DFT results

We ran HSE on the (101) face of CaY₂Zn₂ (P4/mbm, #127) (thickness t = 11.8 Å) (remark: doubtful: it includes the strain energy of another functional's geometry) and found that its surface energy σ is 1.0 J/m2.

When a neutral Se vacancy (VSe) (site 2 of 2) in BeZnSe₂ (Pmc2₁, #26) (32-atom supercell) is calculated with evGW0@r2SCAN, the computed largest gap near EF is 3.349 eV and the computed occupied-unoccupied gap is 3.349 eV.

When PtCu₆ (R3̄m, #166) is calculated with HSE, the D(E) averaged from about 0.4 eV below to about 0.4 eV above EF is 0.227 states/eV per atom.

We ran r²SCAN on HfZr₂Ga₂ (P4/mbm, #127) and found that its formation energy from the elements is -0.6 eV/atom.

When La₂Ni₂Sn (P4/mbm, #127) is calculated with HSE12, the computed band gap is 0.0 eV.

We ran GGA-PBEsol on a neutral Au-on-Al antisite defect (AuAl) in YAu₈Al₄ (P1̄, #2) (pure-element reservoirs, 26-atom supercell) and found that its formation enthalpy is 0.8 eV.

When Au replacing Cu (AuCu) in RbCu₄Se₃ (P4/mmm, #123) (1/16 substitution) is calculated with DFT-LDA, the D(E) averaged from about 0.4 eV below to about 0.4 eV above EF is 0.482 states/eV per atom.

We ran GGA-PBEsol on LaN₂ (I4/mmm, #139) and found that its D(E) averaged from about 0.4 eV below to about 0.4 eV above EF is 0.576 states/eV per atom.